With r2SCAN meta-GGA, we obtain for an ultrathin sheet of CdI2-type platinum diselenide (1L) an electron affinity of 4.38 eV.

With DFT (PBE), we obtain for the (11-20) surface of wurtzite MgTe in P63mc (13.8 Å film) an electron affinity of 3.30 eV.